Calculated properties

rev-vdW-DF2 run on Q³ α-cristobalite SiO2(101) surface (4.9 SiOH nm⁻²), band of the bend of OH bonded to Si (mixed with the Si-O stretch of OH bonded to Si; the lower in wavenumber of 2 such; 4 modes per cell) at the reacting site before the step O-H* + SiMe3Cl → O-SiMe2Cl* + CH4, cell covering 1.6 square nanometres (remark: not checked against measurements) finished: infrared band strength per cell for out-of-plane polarisation = 330 km/mol
PBEsol run on otherwise H-covered Si(001)-2×1, band of the antisymmetric Ge-H stretch of GeH3 bonded to Ge (4 modes per cell) at the reacting site after the step Ge2H6(g) → GeH3* + GeH3* (at neighbouring atoms of two dimers in one row (bare Ge and bare Ge)), 2.4 nm² cell (remark: not checked against measurements; the product may have lower forms; rough, from few k-points) finished: integrated IR absorption intensity per cell, summed over both in-plane polarisations = 570 km/mol